At the r2SCAN+rVV10 level, La2FeCo (space group R3m) shows an absorptive part of the interband relative permittivity at 3 eV of 15 and an absorptive part of the interband relative permittivity at 5 eV of 5.5.